First-principles data

formula  space group  case  theory  remark  result
TiSiC2  P3m1  +1.5% biaxial strain in the (0001) plane  PBEsol  -  strain-induced change in total energy 5.978 meV per atom; mean biaxial stress (tension positive) 5.452 GPa
theta-aluminium oxide  -  +1% biaxial strain in the (001) plane  PET-MAD-S 1.6 (machine-learned potential)  -  strain-induced change in total energy 2.361 meV per atom; mean biaxial stress (tension positive) 4.011 GPa
Cd2SSe  R-3m  -0.8% biaxial strain in the (0001) plane  PET-OMat-S (machine-learned potential)  -  strain-induced change in total energy 1.022 meV per atom; mean biaxial stress (tension positive) -0.932 GPa
KNaPt4Se3S3  Cm  -0.8% biaxial strain in the (001) plane  PET-OMAD-S+D3(BJ) (machine-learned potential)  -  strain-induced change in total energy 0.762 meV per atom; mean biaxial stress (tension positive) -0.739 GPa
wurtzite aluminium nitride  P63mc  -1.5% biaxial strain in the (0001) plane, other dimensions held  LDA  -  strain-induced change in total energy 7.804 meV per atom; mean biaxial stress (tension positive) -8.402 GPa
Co9PtNi2  P4/mmm  +3% biaxial strain in the (001) plane  EAM (force field)  -  strain-induced change in total energy 7.245 meV per atom; mean biaxial stress (tension positive) 2.958 GPa
B8 barium monoxide  -  -1% biaxial strain in the (0001) plane  MACE-MPA-0 (machine-learned potential)  -  strain-induced change in total energy 2.059 meV per atom; mean biaxial stress (tension positive) -1.536 GPa
GaAlSb2  P3m1  +1.5% uniaxial strain along [1-100]  LDA  -  strain-induced change in total energy 1.632 meV per atom; uniaxial stress σ (positive in tension) 1.263 GPa
HfSnO4  Cmmm  -1.2% uniaxial strain along [001]  PET-MAD-S 1.6+D3(BJ) (machine-learned potential)  -  strain-induced change in total energy 1.973 meV per atom; uniaxial stress σ (positive in tension) -4.264 GPa
CsCl-type ruthenium monosilicide  -  +1% biaxial strain in the (001) plane  RPBE  -  strain-induced change in total energy 3.985 meV per atom; mean biaxial stress (tension positive) 5.035 GPa
GeSiN2O  Cm  -1.2% biaxial strain in the (001) plane  AM05  -  strain-induced change in total energy 3.365 meV per atom; mean biaxial stress (tension positive) -3.396 GPa
KLaSn2O6  P4/mmm  +2.4% biaxial strain in the (001) plane  r2SCAN  -  strain-induced change in total energy 14.44 meV per atom; mean biaxial stress (tension positive) 7.210 GPa
Ta5P6  P63/mcm  +3% uniaxial strain along [11-20]  PET-OMat-S (machine-learned potential)  -  strain-induced change in total energy 5.812 meV per atom; uniaxial stress σ (positive in tension) 3.704 GPa
Si5GeN8  Pm  -2.4% uniaxial strain along [010]  PET-MAD-S 1.6 (machine-learned potential)  -  strain-induced change in total energy 9.877 meV per atom; uniaxial stress σ (positive in tension) -12.29 GPa
wurtzite beryllia  -  +2.4% biaxial strain in the (10-10) plane  Tersoff (force field)  -  strain-induced change in total energy 13.15 meV per atom; mean biaxial stress (tension positive) 11.41 GPa
KNbO3  P4mm  +2.4% uniaxial strain along [100]  CHGNet 0.3.0+D3(BJ) (machine-learned potential)  -  strain-induced change in total energy 5.519 meV per atom; uniaxial stress σ (positive in tension) 5.668 GPa
GaP  R-3m  +2% biaxial strain in the (11-20) plane  GFN1-xTB (tight binding)  -  strain-induced change in total energy 7.689 meV per atom; mean biaxial stress (tension positive) 2.549 GPa
HfPtSe4  P2/m  +0.5% uniaxial strain along [001]  PBE+D3(BJ)  -  strain-induced change in total energy 0.090 meV per atom; uniaxial stress σ (positive in tension) 0.349 GPa
Pb2FeNbO6  P4/mmm  +2% uniaxial strain along [001]  SevenNet-0 (machine-learned potential)  not the ground state  strain-induced change in total energy 2.582 meV per atom; uniaxial stress σ (positive in tension) 3.025 GPa
LiCrS2  C2/m  -0.8% biaxial strain in the (001) plane  MACE-MPA-0 (machine-learned potential)  -  strain-induced change in total energy 1.160 meV per atom; mean biaxial stress (tension positive) -1.456 GPa
AlTiGeN  P-6m2  -2% biaxial strain in the (0001) plane  rev-vdW-DF2  -  strain-induced change in total energy 8.645 meV per atom; mean biaxial stress (tension positive) -4.446 GPa
B4 magnesia  -  -3% biaxial strain in the (11-20) plane  SCAN  -  strain-induced change in total energy 8.741 meV per atom; mean biaxial stress (tension positive) -3.538 GPa
trigonal elemental selenium  P3121  +3% biaxial strain in the (0001) plane, other dimensions held  MACE-MPA-0+D3(BJ) (machine-learned potential)  -  strain-induced change in total energy 5.746 meV per atom; mean biaxial stress (tension positive) 0.986 GPa
CdMgSTe  R3m  +1% biaxial strain in the (10-10) plane  PET-MAD-S 1.6 (machine-learned potential)  -  strain-induced change in total energy 1.369 meV per atom; mean biaxial stress (tension positive) 0.746 GPa
MgZnO2  C2/m  +3% biaxial strain in the (001) plane  rigid-ion Morse (force field)  -  strain-induced change in total energy 16.42 meV per atom; mean biaxial stress (tension positive) 8.811 GPa
B1 vanadium monocarbide  -  +2% biaxial strain in the (001) plane  GFN1-xTB (tight binding)  -  strain-induced change in total energy 10.91 meV per atom; mean biaxial stress (tension positive) 8.140 GPa
titania-B  -  +3% biaxial strain in the (001) plane  GFN1-xTB (tight binding)  -  strain-induced change in total energy 15.66 meV per atom; mean biaxial stress (tension positive) 7.131 GPa
BiIr2NbS8  Pmn21  +1% biaxial strain in the (001) plane  r²SCAN+D3(BJ)  -  strain-induced change in total energy 2.579 meV per atom; mean biaxial stress (tension positive) 1.993 GPa
CdHgS2  P3m1  -2% uniaxial strain along [11-20]  PET-OMat-S (machine-learned potential)  -  strain-induced change in total energy 1.522 meV per atom; uniaxial stress σ (positive in tension) -0.932 GPa
strontium tin oxide  R-3  -1% uniaxial strain along [0001]  PBE+D3  -  strain-induced change in total energy 0.531 meV per atom; uniaxial stress σ (positive in tension) -1.157 GPa
willemite-II trisilicon tetranitride  -  -1.5% biaxial strain in the (001) plane  GFN1-xTB (tight binding)  -  strain-induced change in total energy 4.404 meV per atom; mean biaxial stress (tension positive) -4.522 GPa
Ga4P2AsSb  Pmm2  +2% biaxial strain in the (100) plane  GFN1-xTB (tight binding)  -  strain-induced change in total energy 7.550 meV per atom; mean biaxial stress (tension positive) 2.434 GPa